First-principles data

Task: estimate the HSE06 on r²SCAN geometries result for an O atom (bonded to 2 In and 1 Ga; 3.21 Å from the defect) at interstitial H (charge -1; as H on metal; nearest metals In at 1.8 Å, In at 2.1 Å, In at 3.1 Å, Ga at 3.3 Å and Ga at 3.3 Å) in amorphous In-Ga oxide (In:Ga = 1:1) (remark: such values missed their lab check; a learned potential made the glass; usually not the lowest form at this charge; includes a lasting rearrangement of the glass).
Answer: nuclear quadrupole coupling constant C_Q of ¹⁷O 2.94 MHz

Task: estimate the DFT (r2SCAN) result for a hydroxyl's H at interstitial H (charge -1; with two electrons trapped on metals) in amorphous In-Ga-Zn oxide (In:Ga:Zn = 3:2:1) (remark: such values missed their lab check, which had only other elements; a learned potential made the glass; most sites may ionize in a larger cell; some sites aren't minima in HSE06; some sites include a lasting rearrangement of the glass; most sites are probably less stable than at charge +1).
Answer: mean magnitude of the ²H quadrupolar coupling constant C_Q over 32 sites 0.237 MHz, ²H quadrupole coupling e²qQ/h (C_Q), smallest magnitude among 32 sites 0.139 MHz, maximum magnitude of the ²H quadrupolar coupling constant C_Q over 32 sites 0.302 MHz, 1σ scatter of absolute ²H C_Q values over 32 sites 0.049 MHz, average absolute value of C_Q(²H) across the 9 O–H sites whose O has 2 In and 1 Ga bonded neighbors 0.219 MHz and average absolute value of C_Q(²H) across the 3 O–H sites whose O has 2 In and 1 Zn bonded neighbors 0.269 MHz

Q: What does ωB97M-V//ωB97X-D3(BJ) give for the gas-phase dissociative ionization e⁻ + SiF3(NMe2) → SiF3 + NMe2⁺ (rearranged) + 2 e⁻ (remark: not checked against measurements)?
A: The E_th (thermochemical, 0 K) is 10.33 eV.

Q: What does harmonic transition-state theory on RPBE//rev-vdW-DF2 give for the conversion of adsorbed Ir(acac)(CO)2 into Ir(CH3C(O)CC(CH3)O)(CO)2* and H* on Ir(111) pre-covered with 3.7 NH species nm⁻² (1.61 nm² cell, acac: acetylacetonate) (remark: the layer has a lower arrangement that the search missed; the barrier may be far too high, as the path may not begin at the reactant's lowest pose; the search may have missed a lower arrangement of the layer; may be too fast, as any rise to the separated fragments isn't counted)?
A: The log10 of the forward rate constant in s⁻¹ at 200 °C is -2.6, the log10 of the forward rate constant in s⁻¹ at 300 °C is 0.1, the log10 of the forward rate constant in s⁻¹ at 400 °C is 1.9 and the log10 of the reactive sticking coefficient at 300 °C, neglecting site blocking by the layer is -15.7.

Task: estimate the DFT (r2SCAN) result for Re substituting for In (Re_In) in monoclinic InAl7N8 (Cm, no. 8) (alloy with an ordered atomic arrangement) (remark: this charge state isn't settled).
Answer: closest rhenium–nitrogen distance, charge state -1 2.07 angstrom and displacement of Re from the lattice site in charge state -1 0.19 angstrom

Task: estimate the rev-vdW-DF2 result for Al(C2H5)3 adsorbed on Al/Sc-terminated Al3Sc(111) precovered with 2.5 acac per nm² (2.03 nm² cell, acac: acetylacetonate) (remark: this method missed its lab check on clean surfaces).
Answer: E_ads (negative if bound) -1.24 eV

Task: estimate the HSE06 ΔSCF on r²SCAN geometries result for a Zn atom (neighbours O at 1.90, 1.93 and 1.97 Å; H at 1.82 Å; nearest metal Zn at 2.80 Å; 1.82 Å from the defect) at an O vacancy holding two H (charge 0; as two H on metals; the missing O was bonded to 1 In and 3 Zn; nearest metals Zn at 1.8 Å, In at 1.9 Å, Zn at 2.0 Å, Zn at 3.2 Å and Zn at 3.2 Å) in reduced-density amorphous InGaZnO4 (ρ = 4.75 g cm⁻³) (remark: not checked against measurements; a learned potential made the glass; includes a lasting rearrangement of the glass).
Answer: core-electron binding energy shift ΔCEBE of Zn 2p from the Zn mean in the defect-free film 0.15 eV

Task: estimate the HSE06-D3(BJ)//r²SCAN+rVV10 with a ωB97M-V cluster correction result for the etch step (*Si)SiF3 + Br(g) → *Si• + SiBrF3(g) (Br• breaking the last Si-Si back bond; once the site has reacted with 2 F2) on Si(111) whose top-layer Si atoms each carry one F (1.15 nm² slab cell) (remark: r2SCAN+rVV10 missed its lab check on barriers; an adsorbed atom starts beneath the surface; its electronic state is in doubt; semilocal DFT tends to lower or remove radicals' barriers; without the halogen atom's spin-orbit coupling).
Answer: TS energy relative to separated reactants 0.39 eV